formula  symmetry  case  theory  remark  result
Ge substituting for Al near the a-Al2O3/a-InGaZnO4 interface  -  0.5 Å into the amorphous Al2O3 from interface 2, at a site bonded to 4 O, Fermi level at the VBM of amorphous InGaZnO4, against Ge and fcc Al  HISS  one site in one model; a hybrid's energy for a metal is a doubtful reference; not checked against measurements  defect formation energy E_f for q = +1 0.99 eV
monoclinic gallium(III) oxide  -  oxygen vacancy paired with a beryllium-on-gallium substitution, charge -1, on the O site with 3 Ga at 1.84 to 1.94 Å and the Ga site with 6 O at 1.94 to 2.07 Å, atom: Be with 3 O at 1.58 to 1.61 Å, part of the defect  r²SCAN  the vacancy's electrons may be shared out unevenly  ground-state Bader charge of Be 1.73 e
amorphous In-Zn oxide (In:Zn = 2:1)  -  O atom (bonded to 3 In and 1 Zn; 2.56 Å from the defect) at an O vacancy with one H 2.7 Å away (charge -1; as H on metal; the missing O was bonded to 3 In and 1 Zn; the metals nearest to the vacant site are In at 1.5 Å, In at 2.1 Å, Zn at 2.2 Å, In at 2.4 Å and In at 3.7 Å)  r²SCAN  such values missed their lab check; a learned potential made the glass; it may ionize in a larger cell; metals trap two of the electrons, and in HSE06 such forms are almost never as stable as charge +1  oxygen-17 quadrupolar coupling C_Q 3.19 MHz; quadrupole asymmetry parameter η 0.60
gas-phase ligand-exchange reaction WBr5 + TiCl4 → WBr4Cl + TiBrCl3  -  -  transition-state theory with Eckart tunneling on PBE0-D3(BJ)//ωB97X-D3(BJ)  not checked against measurements; overstated, as the saddle lies below the reactants; strong spin-orbit coupling is left out  common logarithm of the high-pressure limiting rate coefficient in cm³ molecule⁻¹ s⁻¹ at 100 °C -14.2; common logarithm of the high-pressure limiting rate coefficient in cm³ molecule⁻¹ s⁻¹ at 200 °C -14.5; common logarithm of the high-pressure limiting rate coefficient in cm³ molecule⁻¹ s⁻¹ at 300 °C -14.8; common logarithm of the high-pressure limiting rate coefficient in cm³ molecule⁻¹ s⁻¹ at 400 °C -14.9
otherwise H-covered 4H-SiC(0001) with bilayer steps  -  reaction GeH4(g) → GeH3* + H* (dissociative adsorption) at two neighbouring atoms of a step's edge (bare C and bare C), 2.62 nm² cell  r²SCAN+rVV10  this method missed its lab check on barriers; a spin crossing wasn't calculated; its electronic state is in doubt; the saddle covers only part of the step  ΔE‡ (from the adsorbed state) 0.12 eV; saddle-point energy relative to the separated reactants -0.09 eV; activation energy of the reverse reaction 3.50 eV; overall energy barrier (largest rise from any state to a later one) 0.12 eV
a parallel bilayer of GaSe-type AlSe on ZrS2 midway between AbC AbbA and AbC BccB stacking  -  sites lettered from the bottom, anions in capitals, strained to a common lattice  HSE06-D3(BJ) on r²SCAN+rVV10 geometries  not checked against measurements; sensitive to the layer spacing, which this method didn't relax  energy relative to AbC AbbA stacking 28.77 meV per unit cell
amorphous form of AlOF  -  ligand transfer F* + SiCl(CH3)3 → Cl* + SiF(CH3)3, which hands Cl to a top Al atom (originally bonded to 4 F and 2 O), in-plane supercell area: 1.39 nm2  RPBE//r²SCAN+rVV10  not checked against measurements; one site of one small amorphous model; the starting site has a lower form  adsorption energy before reaction (negative if bound) 0.26 eV; reaction energy ΔE = E(separated products) − E(separated reactants) 0.09 eV; reaction energy before product desorption, relative to the separated reactants -0.19 eV; E_des(product) 0.28 eV
gas-phase ion-pair formation e⁻ + NbF5(PMe3) → NbF4(PMe3)⁺ + F⁻ + e⁻  -  -  B2GP-PLYP-D3(BJ)//ωB97X-D3(BJ)  not checked against measurements  minimum energy thermochemically required for the reaction at 0 K 8.63 eV
GaN (gallium(III) nitride)  -  palladium-on-gallium substitution, charge -1, spin 1, about Cs symmetry, nucleus: Pd with 4 N at 2.14 to 2.16 Å, part of the defect and with the most spin  DD-PBE0 on HSE06 geometries  transition-metal guests' couplings missed their lab check; the orbital term is left out, and may be large  isotropic ¹⁰⁵Pd hyperfine coupling a 66.2 MHz; b(¹⁰⁵Pd) [A∥ = a + 2b] -11.6 MHz
cleavage of SiHCl3* into SiCl3* + H* on a TaSi2(10-12) slab terminated by Si and pre-covered by 7.9 CH3 per nm²  -  periodic surface cell of 1.53 square nanometres  r²SCAN+rVV10//rev-vdW-DF2  the same calculation in rev-vdW-DF2 missed its lab check on clean surfaces' barriers; the layer has a lower arrangement that the search missed; the surface itself rearranges; the barrier may be too low, as DFT didn't follow the whole path  transition-state level on the energy profile, with the gas-phase reactant as zero 0.80 eV
monoclinic ZrO2  P21/c  Ca on Zr's site next to interstitial H, in its lowest form at each charge  HSE  the pair may not be bound; not checked against measurements  ΔV_rel (q = -3, E_F = E_V) 10.6 Å³; Ω_rel for q = -3 with E_F at the conduction-band minimum 12.4 Å³; ∂E^f/∂ε_biax, (001) plane, tensile ε > 0, q = -3, E_F = VBM -293 meV/%; first derivative of the defect formation energy with respect to tensile strain, [100] uniaxial stress, q = -3, Fermi level pinned at the top of the valence band -170 meV/%
zinc-blende GaAs  F-43m  O on As's site next to Sn on Ga's site, in its lowest form at each charge  DD-r²SCAN  the pair may not be bound  lowest principal elastic dipole moment at charge +2 and E_F = E_v (positive sign: defect expands the lattice) -3.6 eV; elastic dipole P_mid (intermediate eigenvalue, positive for outward expansion of the crystal), charge +2, E_F = VBM -3.0 eV; largest elastic dipole eigenvalue at charge +2, Fermi energy at the valence-band maximum (positive if the lattice expands) 7.1 eV
rutile stannic oxide  P4_2/mnm  carbon-on-oxygen substitution, net moment 0 μB in the +4 state and 1 μB in the +3 state, metastable atomic configuration in the +4 and +3 states  HISS  it has rearranged away from the named sites; one charge is never the lowest (negative U); the same atoms are lower as another defect; an unsure charge correction; such values missed their lab check  relaxation energy in charge state +4, from the equilibrium geometry of charge state +3 1.47 eV; Huang–Rhys factor in charge state +4, starting from the geometry of charge state +3 39; ħω_eff, charge state q = +4, along the +4/+3 configuration coordinate 34 meV; ħω_eff, charge state q = +3, along the +4/+3 configuration coordinate 33 meV; full width at half maximum of the emission band at 0 K for hole capture at charge +3 0.58 eV
Al2O3 film on the Si(001) substrate  -  O atom (bonded to 3 Al at 1.82 to 2.15 Å; 4.8 Å from the defect's centre; 6.5 Å into the amorphous Al2O3 from the interface) at an O vacancy (charge 0; 3.8 Å into the amorphous Al2O3 from the interface) in a stack  PBEsol ΔSCF on HSE06 geometries  atoms' shifts narrowly missed their lab check; one small model of the interface; includes a wider rearrangement of the stack; not converged with the cell's size  E_B(O 1s, with defect) − E_B(O 1s, same atom without defect) 1.11 eV; initial-state contribution to the O 1s core-level shift relative to the same atom without the defect 1.32 eV
fully passivated Ge(100)-2×1 with one OH on each dimer atom along one side of the row and one H on each along the other  -  band of the bend of OH bonded to Ge (mixed with the antisymmetric N-C stretch of CH3 bonded to N; rock of CH3 bonded to N; one mode per cell) at the reacting site after the step O-H* + Hf(NMe2)4 → O-Hf(NMe2)3* + HNMe2, slab model with a cell area of 1.3 nm²  r²SCAN+rVV10  the product may have lower forms  proportion of the band due to the named motion 61 %
Si3H8* → SiH3SiH2SiH2* + H* on Si-terminated IrSi(011) (b < a < c) with 5.1 F nm⁻² preadsorbed  -  periodic surface cell of 1.57 square nanometres  harmonic transition-state theory on r²SCAN+rVV10//rev-vdW-DF2  the same calculation in rev-vdW-DF2 missed its lab check on clean surfaces' barriers  common logarithm of the rate constant of the back reaction in s⁻¹ per site, at 300 °C and unit coverages -3.9
dissociation of adsorbed cyclo[CH(O)CHCHCH2CHCH] into cyclo[CH(O)CHCHCHCHCH]* and H* on Rh(100)  -  -  optB88-vdW//rev-vdW-DF2  the same calculation in rev-vdW-DF2 missed its lab check  transition-state energy relative to the adsorbed reactant 0.56 eV
hydroxylated α-quartz SiO2(10-10) with 7.6 vicinal silanol groups per nm²  -  C atom (bonded to 3 H and Ga; one of 3 alike) of intact adsorbed GaMe3, at a coverage of 0.76/nm²  HSE06 ΔSCF on r²SCAN+rVV10 geometries  its lab check passed, but had no case like this  BE(C 1s) relative to E_vac of the surface prior to adsorption (single-line experimental calibration) 288.98 eV
reaction Ru(chd)(CO)3* → Ru(cyclo[CH2CHCHCHCHCH])(CO)3* + H* on Ru(10-15) precovered with 5.9 NH per nm²  -  1.69 nm² cell, chd: 1,3-cyclohexadiene  harmonic transition-state theory on rev-vdW-DF2  this method missed its lab check on clean surfaces' barriers; the layer rearranges into a higher form than its reference, and a lower one may exist; the search may have missed a lower arrangement of the layer; DFT didn't follow the whole path; may be too fast, as any rise to the separated fragments isn't counted  log10 of the unblocked reaction probability per gas-surface encounter at 300 °C (no blocking by the layer) 0.0
interstitially incorporated Co in amorphous HfAl2O5  -  charge state 0, averaged over cells  r²SCAN  a learned potential made the glass; charge or spin leaves the guest in some cells; an electronic state is unsure  Q_Bader(Co) at the saddle point of the migration path 0.53 e; M_tot (migration transition state) 2 μ_B; d_min(Co–X), X = any atom, migration saddle point 1.96 Å; strain energy of the glass at the transition state of migration 1.42 eV
H/Si(111)  -  reaction SnH4(g) + H* → SnH3* + H2(g) (exchange with a surface group; the molecule's Sn atom gives one of its own H atoms to the leaving group, and takes the surface's) at a surface Si atom, computational cell spanning 1.15 nm^2  transition-state theory on HSE06-D3(BJ)//r²SCAN+rVV10 with a ωB97M-V cluster correction  not checked against measurements  decadic logarithm of the rate of passage over the barrier (s⁻¹ per empty site) starting from gas at 1 Torr and 400 °C -10.4; decadic logarithm of the rate of passage over the barrier (s⁻¹ per empty site) starting from gas at 1 Torr and 600 °C -6.8; decadic logarithm of the rate of passage over the barrier (s⁻¹ per empty site) starting from gas at 1 Torr and 800 °C -4.5; decadic logarithm of the rate of passage over the barrier (s⁻¹ per empty site) starting from gas at 1 Torr and 1000 °C -2.9; log10 of the first-order rate constant in s⁻¹ for barrier crossing from the adsorbed state at 400 °C -3.1
interstitial H near the interface of SiO2 on Si(001) (model 2)  -  1.1 Å into the Si from interface 1, bonded to 2 Si at charge +1, bonded to 1 Si at charge -1  HISS  one site in one model; shallow levels aren't counted; includes a wider rearrangement of the stack; its depth differs with its charge  stable defect charge at E_F − E_V = 0, with E_V that of Si 1 e; most stable charge state for a Fermi level at the Si conduction-band edge -1 e
gas-phase reaction SiF(OH)3 + H2O → Si(OH)4 + HF  -  -  CCSD(T)//ωB97X-D3(BJ)  the same calculation in ωB97M-V missed its lab check on activation energies  enthalpy of the singlet transition state relative to the separated reactants at 298 K 102.9 kJ/mol
initially bare hexagonal La2O3(0001), after adsorbing 3.3 HCl per nm²  -  1.20 nm² cell  r²SCAN+rVV10  a rebuilt layer, which a real surface needn't reach  average Bader charge, before surface modification, on surface O atoms that receive 1 added H -1.39 e; ⟨q_Bader⟩ after modification, surface O coordinated by 1 added H -1.33 e; pre-modification average O–La back-bond distance (bonds that remain unbroken) at surface O sites that bind 1 added H 2.481 Å; average length of the unbroken O–La back bonds after surface modification, for surface O atoms with 1 added H attached 2.606 Å